Calculated properties

Calculations on Tl2TcBr4Cl2 in C2/m, monoclinic with r²SCAN+rVV10 yield a net moment of 0.00 μB/atom. Calculations on NpHICl in R3m, rhombohedral with r²SCAN+rVV10 yield an electron density of states mass of 16 m_e, an effective density of conduction states at 300 K of 1.6e+21 per cm³, a distance to the next conduction band of its spin of 0.00 eV, a hole density of states mass of 36 m_e, an effective density of valence states at 300 K of 5.4e+21 per cm³ and a distance to the next valence band of its spin of 0.00 eV. Calculations on YSc2Cu3 in P4/mmm, tetragonal with r2SCAN meta-GGA yield an interband ε2 (0.5 eV) of 84, an interband ε2 (0.75 eV) of 50, an interband ε2 (1 eV) of 20, an interband ε2 (1.25 eV) of 11, an interband ε2 (1.5 eV) of 7.4 and an interband ε2 (2 eV) of 6.8. With r2SCAN meta-GGA, we obtain for Mn2Cr13S20 in P-1, triclinic a nearest neighbours (Cr–S) of 2.36 Å and a nearest neighbours (Mn–S) of 2.47 Å.